Simulation summary

Q: What does PBEsol give for a substitutional C impurity at the Si site (C_Si) in orthorhombic ZrSi [Cmcm, No. 63] (remark: not checked against measurements)?
A: The formation energy relative to that of C's most stable site (extreme Zr-rich limit, where a native defect costs no energy) is 0.00 eV, the formation energy relative to that of C's most stable site (extreme Si-rich limit, where a native defect costs no energy) is 1.76 eV and the formation energy relative to that of C's most stable site (chemical potentials midway between their two extremes) is 0.00 eV.

Q: What does r2SCAN+rVV10 give for a surface Ga atom (bonded to 4 N; 2.5 Å below the surface's top heavy atom; one of 6 alike) of GaN(10-10), with one F on each top Ga and one H on each top N?
A: The shortest bond length Ga-N is 1.93 Å and the longest bond length Ga-N is 1.95 Å.

Task: estimate the r2SCAN with semicore states result for an O atom (bonded to 2 In, 1 Ga and 1 Zn at 1.90 to 2.22 Å) in low-density a-InGaZnO4 model with ρ = 4.75 g·cm⁻³ (defect-free, quenched sample 5) (remark: such values missed their lab check; a learned potential made the glass).
Answer: quadrupole coupling C_Q of ¹⁷O -1.81 MHz

Q: What does ωB97M-V//r2SCAN+rVV10 give for AlMe2(OiPr) adsorbed on β-Si3N4(0001) with 6.0 OH and 6.0 NH per nm² (coverage 0.67 per nm², intact) (remark: not checked against measurements; counts from the monomer, though the vapour can be largely dimers; the surface is metastable, as it has a lower form)?
A: The adsorption energy (negative if bound) is -1.67 eV.

Task: estimate the HSE06 on r2SCAN+rVV10 geometries result for layered hexagonal (held flat) AlN with Y on 25% of the cation sites (stress-free, one quasi-random Al36Y12N48 cell) (remark: not checked against measurements).
Answer: highest filled level relative to the wurtzite phase's (aligned at the anions) 1.05 eV and lowest empty level relative to the wurtzite phase's (aligned at the anions) -0.33 eV

Task: estimate the HSE06 ΔSCF on r2SCAN+rVV10 geometries result for an S atom (bonded to H and C, and to Al of the surface) of intact adsorbed MeSH on Al2O3(0001) (α phase, clean surface) (coverage 0.73 per nm²) (remark: not checked against measurements).
Answer: core-level S 2p3/2 binding-energy shift (relative to S bonded to H and C in gaseous MeSH) 0.73 eV

Q: What does ωB97M-V//ωB97X-D3(BJ) give for the gas-phase dissociative electron attachment e⁻ + ReOF → ReF⁻ + O (remark: not checked against measurements)?
A: The thermochemical threshold energy at 0 K is 5.29 eV.

Task: estimate the LDA result for wurtzite AlN co-doped with Li (4.17% of cation sites) and Si (8.33% of cation sites) (stress-free, one quasi-random Al42Si4Li2N48 cell).
Answer: longitudinal sound speed along c at open circuit 10.89 km/s

Q: What does HSE06 on r2SCAN+rVV10 geometries give for Zn/O co-substituted B1-GaN (Zn on 8.33% of cation sites, O on 8.33% of anion sites) (stress-free, one quasi-random Ga44Zn4N44O4 cell) (remark: the same calculation in r2SCAN+rVV10 missed its lab check)?
A: The energy relative to the wurtzite phase is 871.3 meV per formula unit.

Q: What does ωB97M-V//ωB97X-D3(BJ) give for the gas-phase dissociative electron attachment e⁻ + Zr(NH2)2(NMe2)2 → Zr(NH2)(NMe2)2⁻ + NH2 (remark: not checked against measurements)?
A: The thermochemical threshold energy at 0 K is 4.20 eV.

Task: estimate the RPBE ΔSCF on r2SCAN+rVV10 geometries result for a surface Al atom (bonded to 6 Ru and 3 Al, and to Co of the adsorbate; level with the adsorbate-free surface's top heavy atom; one of 2 alike) beside intact adsorbed CoCp2 on bare RuAl(110) surface (coverage 1.00 per nm²) (remark: its lab check passed, but had no case like this; partly dissociated, with a bond stretched by over 18%; its calibration, in a metal, may not carry over; at best metastable, as a reacted form is lower).
Answer: core-level Al 2p3/2 binding energy (from the Fermi level, calibrated to one measured line) 72.15 eV

Task: estimate the optB88-vdW//rev-vdW-DF2 result for the reaction MoH2* + H* → MoH* + H2* on Mo/N-terminated β-Mo2N(001) (remark: the same calculation in rev-vdW-DF2 missed its lab check).
Answer: activation barrier from the separately adsorbed reactants 1.00 eV

Task: estimate the PBEsol ΔSCF on r2SCAN+rVV10 geometries result for an O atom (bonded to O, and to Si of the surface) of intact adsorbed O2 on clean C54-TiSi2(001) (coverage 0.64 per nm²) (remark: its lab check passed, but had no case like this; the thin slab distorts; the surface is metastable, as it has a lower form; at best metastable, as a reacted form is lower).
Answer: core-level O 1s binding energy (from the Fermi level, calibrated to one measured line) 531.55 eV

Q: What does harmonic transition-state theory on r2SCAN+rVV10//rev-vdW-DF2 give for the dissociation of adsorbed AlHF into adsorbed AlF and H on the Al/Ir-terminated IrAl(110) surface (remark: the same calculation in rev-vdW-DF2 missed its lab check on barriers; a bond is so stretched that an adsorbate may be little more than its pieces)?
A: The log10 of the forward rate constant in s⁻¹ (200 °C) is 12.0, the log10 of the forward rate constant in s⁻¹ (300 °C) is 12.2 and the log10 of the forward rate constant in s⁻¹ (400 °C) is 12.4.

Q: What does HSE06-D3//r2SCAN+rVV10 give for WCl5 on mono-H-terminated Si(100)-(2×1), both dimer atoms carrying one H each (coverage 0.85 per nm², intact) (remark: not checked against measurements)?
A: The adsorption energy (negative if bound) is -1.06 eV.

Q: What does ωB97M-V/SMD//B3LYP-D4 give for the second intermediate in the aqueous cleavage of the Si-O bond of Si(OH)2F-OSi(OH)3 (a cluster model of SiO2) by water (helped by acetic acid) (3 further explicit waters, etchant at 1 mol/L, associative path; at this point: adduct)?
A: The Si-O Wiberg bond order (bond to the leaving group) is 0.38, the intrinsic atomic orbital charge on the central Si is 1.94 e and the intrinsic atomic orbital charge on the leaving O is -0.85 e.

Task: estimate the optB88-vdW//rev-vdW-DF2 result for the decomposition of surface-bound CH2CHCHCH2O to surface-bound CH2CHCHCHO and hydrogen adatom on Ru(0001) (remark: not checked against measurements).
Answer: reaction energy (each species adsorbed separately) -0.34 eV

Task: estimate the PBE0-D3(BJ)//ωB97X-D3(BJ) result for the gas-phase electron-impact dissociative ionization e + PH2(OH) → PH2⁺ + OH + 2e (remark: not checked against measurements).
Answer: thermochemical threshold energy at 0 K 13.64 eV

Q: What does r2SCAN+rVV10 give for polar orthorhombic (Pca21) ZrO2 with Er on 12.5% of the cation sites and compensating vacancies on 3.12% of the O sites (stress-free, one quasi-random Zr28Er4O62 cell, single domain, axis 1 the long one and 3 along the polarization as counted from fluorite) (remark: not checked against measurements; a more distorted form of the stress-free polar phase is lower)?
A: The elastic constant C11 is 344 GPa, the elastic constant C22 is 365 GPa, the elastic constant C33 is 375 GPa, the elastic constant C23 is 132 GPa, the elastic constant C13 is 119 GPa and the elastic constant C12 is 146 GPa.

Q: What does r2SCAN on r2SCAN+rVV10 geometries give for an N atom (in C6H18HfN3; bonded to 2 C and Hf; one of 2 alike) of the adsorbed product of the step O-H* + Hf(NMe2)4 → O-Hf(NMe2)3* + HNMe2 on hydroxyl-covered monoclinic HfO2(001) with a bridging OH density of 7.6 × 10¹⁴ cm⁻² (coverage 0.95 per nm²) (remark: the product may have lower forms)?
A: The Bader charge of N (ground state) is -1.29 e, the Bader charge of N (with the core hole, counting its charge) is -1.20 e, the adsorbate's gain of Bader electrons with the core hole (which overstates the charge transfer) is 0.17 and the range of the initial-state N 1s shifts over the like atoms (highest less lowest) is 0.06 eV.

Task: estimate the rev-vdW-DF2 on r2SCAN+rVV10 geometries result for the reaction Ge-S + HF → Ge-F + H-S of one molecule with one Ge-S bond in amorphous GeS2 (at one 2.23 Å bond picked as typical, with the attacked Ge bonded to 4 S, and the leaving S to 2 Ge at an angle of 109° to the bond) (remark: barely checked against measurements; a learned potential made the glass; probably about 0.2 eV too low, to judge by coupled cluster on molecules).
Answer: transition-state energy (relative to the free gas and the empty glass) 0.89 eV and activation barrier (from the molecule's lowest state beside the bond) 0.88 eV

Task: estimate the HSE06-D3//r2SCAN+rVV10 result for HNMe2 adsorbed on a free monolayer of MoS2, with one top S in 16 missing (coverage 0.72 per nm², intact) (remark: not checked against measurements).
Answer: adsorption energy (negative if bound) -0.45 eV

Task: estimate the scalar-relativistic LDA result for an isolated pair of neutral Rh and Xe atoms (lowest electronic state found, head-on collision, by centre-of-mass energy) (remark: not checked against measurements).
Answer: distance of closest approach (at 1 eV) 2.017 Å, distance of closest approach (at 3 eV) 1.906 Å, distance of closest approach (at 10 eV) 1.713 Å, distance of closest approach (at 30 eV) 1.488 Å, distance of closest approach (at 100 eV) 1.222 Å and distance of closest approach (at 300 eV) 0.977 Å

Task: estimate the RPBE//rev-vdW-DF2 result for the reaction Zr(Cp)* → Zr* + (Cp)* on Si-terminated ZrSi2(021) (axes c < a < b) (remark: this method puts whole depositions too far uphill).
Answer: reaction energy (each species adsorbed separately) 2.16 eV